Calculated properties

| crystal | space group | case | theory | remark | formation enthalpy [eV] |
|---|---|---|---|---|---|
| ZrCu7Al5 | Cm, no. 8 | neutral Cu vacancy (site 2 of 3), 26-atom supercell, referenced to the pure elements | HSE06 | doubtful: it includes the strain energy of another functional's geometry | 1.53 |
| Ir2Rh3 | P-1, no. 2 | neutral Ir vacancy (next to 5 Ir and 7 Rh), Rh-rich limit, 30-atom supercell | PBEsol | doubtful: it relaxed to a cell whose proportions differ from the given one's by over 8% | 2.01 |
| Ga4NP3 | P3m1 | neutral P-on-N antisite, 32-atom cell, from the pure elements | vdW-DF | doubtful: it includes the strain energy of another functional's geometry | -0.03 |
| Ba2SnBi2 | P4/mbm, no. 127 | neutral interstitial H, 30-atom supercell, referenced to the pure elements | PBEsol | doubtful | 0.13 |
| VTiTaC3 | P3m1, no. 156 | neutral Ti vacancy, 24-atom supercell, referenced to the pure elements | TM | doubtful: it includes the strain energy of another functional's geometry | 6.99 |
| CaSn2Sb | P4/mmm, no. 123 | neutral Sb antisite on the Sn site, 32-atom supercell, referenced to the pure elements | r2SCAN+SOC | doubtful: it includes the strain energy of another functional's geometry | -0.07 |
| Ca3Pt2Ge3 | P21/m, no. 11 | neutral Ge vacancy (9-fold site), 32-atom supercell, referenced to the pure elements | HSE06 | doubtful: it includes the strain energy of another functional's geometry | 1.70 |
| ScPdNi4 | F-43m, no. 216 | neutral Ni antisite on the Pd site, 24-atom supercell, referenced to the pure elements | r2SCAN | - | 0.88 |
| Ti3In | Pm-3m | neutral Ti vacancy, 32-atom cell, In-rich | PET-OMat-S (machine-learned potential) | - | 1.56 |
| CuInCrS4 | Imma, no. 74 | neutral In vacancy, 28-atom supercell, referenced to the pure elements | MACE-MPA-0 (machine-learned potential) | - | 3.64 |
| HfSn3S5Se3 | Pm | neutral S vacancy (site 2 of 5), 36-atom cell, from the pure elements | PET-OMat-S (machine-learned potential) | doubtful: it includes the strain energy of another functional's geometry | 2.13 |
| In5GaAs6 | P3m1, no. 156 | neutral In vacancy (site 4 of 5), 36-atom supercell, referenced to the pure elements | PBEsol | doubtful | 3.02 |